## CoCp(CO)2 adsorbed on Co(0001)
detailed balance with unit sticking on r2SCAN+rVV10//rev-vdW-DF2 results
remark: the same calculation in rev-vdW-DF2 missed its lab check on binding energies; its magnetic state may differ from rev-vdW-DF2's
lg(k_des/s⁻¹) at T = 200 °C: -9.7
lg(k_des/s⁻¹) at T = 300 °C: -4.7
lg(k_des/s⁻¹) at T = 400 °C: -1.3

## single-atom Cl adsorbate on the mixed Al+Co termination of CoAl(110)
detailed balance with unit sticking on rev-vdW-DF2 results
remark: this method missed its lab check on binding energies
lg(k_des/s⁻¹) at T = 200 °C: -25.8
lg(k_des/s⁻¹) at T = 300 °C: -18.7
lg(k_des/s⁻¹) at T = 400 °C: -13.8

## adsorbed CH2CCHC(CH2)OH on Mo(111)
detailed balance with unit sticking on r2SCAN+rVV10//rev-vdW-DF2 results
remark: the same calculation in rev-vdW-DF2 missed its lab check on binding energies
lg(k_des/s⁻¹) at T = 200 °C: -27.6
lg(k_des/s⁻¹) at T = 300 °C: -19.3
lg(k_des/s⁻¹) at T = 400 °C: -13.5

## chd adsorbed on Si-terminated C49-TiSi2(021) (axes a < c < b), chd: 1,3-cyclohexadiene
detailed balance with unit sticking on r2SCAN+rVV10//rev-vdW-DF2 results
remark: the same calculation in rev-vdW-DF2 missed its lab check on binding energies
lg(k_des/s⁻¹) at T = 200 °C: 1.8
lg(k_des/s⁻¹) at T = 300 °C: 4.6
lg(k_des/s⁻¹) at T = 400 °C: 6.5

## C2H6 adsorbed on Ir(111)
detailed balance with unit sticking on r2SCAN+rVV10//rev-vdW-DF2 results
remark: the same calculation in rev-vdW-DF2 missed its lab check on binding energies
lg(k_des/s⁻¹) at T = 200 °C: 10.6
lg(k_des/s⁻¹) at T = 300 °C: 11.1
lg(k_des/s⁻¹) at T = 400 °C: 11.4

## SiClF3 on the Si/Ti-terminated (0001) surface of Ti5Si3
detailed balance with unit sticking on optB88-vdW//rev-vdW-DF2 results
remark: the same calculation in rev-vdW-DF2 missed its lab check on binding energies; the program warned about an electronic state; some starts fell apart, so it may be short-lived
lg(k_des/s⁻¹) at T = 200 °C: -2.1
lg(k_des/s⁻¹) at T = 300 °C: 1.2
lg(k_des/s⁻¹) at T = 400 °C: 3.5

## CH2NH(ads) on PtSi(011) (b < a < c setting) with outermost Si layer
detailed balance with unit sticking on rev-vdW-DF2 results
remark: this method missed its lab check on binding energies
lg(k_des/s⁻¹) at T = 200 °C: -3.4
lg(k_des/s⁻¹) at T = 300 °C: 0.2
lg(k_des/s⁻¹) at T = 400 °C: 2.7

## adsorbed CH3CHO on Ru(10-15)
detailed balance with unit sticking on rev-vdW-DF2 results
remark: this method missed its lab check on binding energies
lg(k_des/s⁻¹) at T = 200 °C: -0.8
lg(k_des/s⁻¹) at T = 300 °C: 2.4
lg(k_des/s⁻¹) at T = 400 °C: 4.7

## adsorbed CH2CHCHCH2 on Rh(111)
detailed balance with unit sticking on RPBE//rev-vdW-DF2 results
remark: the same calculation in rev-vdW-DF2 missed its lab check on binding energies
lg(k_des/s⁻¹) at T = 200 °C: 8.0
lg(k_des/s⁻¹) at T = 300 °C: 9.7
lg(k_des/s⁻¹) at T = 400 °C: 10.9

## adsorbed CH3NH2 on the silicon-terminated (210) surface of TiSi (indexed with b < c < a)
detailed balance with unit sticking on RPBE//rev-vdW-DF2 results
remark: the same calculation in rev-vdW-DF2 missed its lab check on binding energies
lg(k_des/s⁻¹) at T = 200 °C: 9.1
lg(k_des/s⁻¹) at T = 300 °C: 10.3
lg(k_des/s⁻¹) at T = 400 °C: 11.1

## SiH2Br2* on Si-terminated t-MoSi2(112)
detailed balance with unit sticking on rev-vdW-DF2 results
remark: this method missed its lab check on binding energies
lg(k_des/s⁻¹) at T = 200 °C: 11.9
lg(k_des/s⁻¹) at T = 300 °C: 12.6
lg(k_des/s⁻¹) at T = 400 °C: 13.0

## CH3F adsorbed on Si-terminated Mo3Si(110)
detailed balance with unit sticking on r2SCAN+rVV10//rev-vdW-DF2 results
remark: the same calculation in rev-vdW-DF2 missed its lab check on binding energies
lg(k_des/s⁻¹) at T = 200 °C: 11.2
lg(k_des/s⁻¹) at T = 300 °C: 11.8
lg(k_des/s⁻¹) at T = 400 °C: 12.1

## WI4 adsorbed on W(110)
detailed balance with unit sticking on optB88-vdW//rev-vdW-DF2 results
remark: the same calculation in rev-vdW-DF2 missed its lab check on binding energies; some starts fell apart, so it may be short-lived
lg(k_des/s⁻¹) at T = 200 °C: -54.1
lg(k_des/s⁻¹) at T = 300 °C: -41.5
lg(k_des/s⁻¹) at T = 400 °C: -32.6

## AlBr2Cl on the Al/Sc-terminated (111) surface of Al3Sc
detailed balance with unit sticking on r2SCAN+rVV10//rev-vdW-DF2 results
remark: the same calculation in rev-vdW-DF2 missed its lab check on binding energies
lg(k_des/s⁻¹) at T = 200 °C: -4.5
lg(k_des/s⁻¹) at T = 300 °C: -0.9
lg(k_des/s⁻¹) at T = 400 °C: 1.6

## Al(N(CH3)2)2I adsorbed on Al-terminated γ-TiAl(110)
detailed balance with unit sticking on optB88-vdW//rev-vdW-DF2 results
remark: the same calculation in rev-vdW-DF2 missed its lab check on binding energies
lg(k_des/s⁻¹) at T = 200 °C: -10.4
lg(k_des/s⁻¹) at T = 300 °C: -5.1
lg(k_des/s⁻¹) at T = 400 °C: -1.4

## adsorbed CH3C(CH3)O on Cu(111)
detailed balance with unit sticking on rev-vdW-DF2 results
remark: this method missed its lab check on binding energies
lg(k_des/s⁻¹) at T = 200 °C: 12.1
lg(k_des/s⁻¹) at T = 300 °C: 12.8
lg(k_des/s⁻¹) at T = 400 °C: 13.2

## AlH3/Al3Ta(110) (Al-terminated)
detailed balance with unit sticking on optB88-vdW//rev-vdW-DF2 results
remark: the same calculation in rev-vdW-DF2 missed its lab check on binding energies
lg(k_des/s⁻¹) at T = 200 °C: -4.6
lg(k_des/s⁻¹) at T = 300 °C: -0.9
lg(k_des/s⁻¹) at T = 400 °C: 1.6

## Al(CH3CH(CH2)CH3)2Cl adsorbed on Al-terminated Al3Ti(110)
detailed balance with unit sticking on optB88-vdW//rev-vdW-DF2 results
remark: the same calculation in rev-vdW-DF2 missed its lab check on binding energies; some starts fell apart, so it may be short-lived
lg(k_des/s⁻¹) at T = 200 °C: 3.5
lg(k_des/s⁻¹) at T = 300 °C: 6.1
lg(k_des/s⁻¹) at T = 400 °C: 7.9

## Si3H8 adsorbed on Si-terminated tetragonal WSi2(112)
detailed balance with unit sticking on optB88-vdW//rev-vdW-DF2 results
remark: the same calculation in rev-vdW-DF2 missed its lab check on binding energies
lg(k_des/s⁻¹) at T = 200 °C: 10.2
lg(k_des/s⁻¹) at T = 300 °C: 11.2
lg(k_des/s⁻¹) at T = 400 °C: 11.8

## HMe-amd adsorbed on Al-terminated RuAl(100), HMe-amd: N,N'-dimethylacetamidine
detailed balance with unit sticking on optB88-vdW//rev-vdW-DF2 results
remark: the same calculation in rev-vdW-DF2 missed its lab check on binding energies
lg(k_des/s⁻¹) at T = 200 °C: -1.8
lg(k_des/s⁻¹) at T = 300 °C: 2.0
lg(k_des/s⁻¹) at T = 400 °C: 4.6

## NbBr4/NbSi2(10-12) (Si-terminated)
detailed balance with unit sticking on optB88-vdW//rev-vdW-DF2 results
remark: the same calculation in rev-vdW-DF2 missed its lab check on binding energies
lg(k_des/s⁻¹) at T = 200 °C: -14.2
lg(k_des/s⁻¹) at T = 300 °C: -8.5
lg(k_des/s⁻¹) at T = 400 °C: -4.6

## SiCl3N(CH3)2 on the Ni/Si-terminated (111) surface of NiSi
detailed balance with unit sticking on optB88-vdW//rev-vdW-DF2 results
remark: the same calculation in rev-vdW-DF2 missed its lab check on binding energies
lg(k_des/s⁻¹) at T = 200 °C: 10.7
lg(k_des/s⁻¹) at T = 300 °C: 12.0
lg(k_des/s⁻¹) at T = 400 °C: 12.9

## CH2NH/Mo5Si3(110) (Si-terminated)
detailed balance with unit sticking on RPBE//rev-vdW-DF2 results
remark: the same calculation in rev-vdW-DF2 missed its lab check on binding energies
lg(k_des/s⁻¹) at T = 200 °C: 4.4
lg(k_des/s⁻¹) at T = 300 °C: 6.8
lg(k_des/s⁻¹) at T = 400 °C: 8.4

## N2 adsorbed on Si-terminated ZrSi2(021) (axes c < a < b)
detailed balance with unit sticking on rev-vdW-DF2 results
remark: this method missed its lab check on binding energies
lg(k_des/s⁻¹) at T = 200 °C: 11.8
lg(k_des/s⁻¹) at T = 300 °C: 12.4
lg(k_des/s⁻¹) at T = 400 °C: 12.7